{"formula": "Sr12Al14O33", "sg": "P1", "xc": "PBE0", "calculated electronic band gap [eV]": 4.82}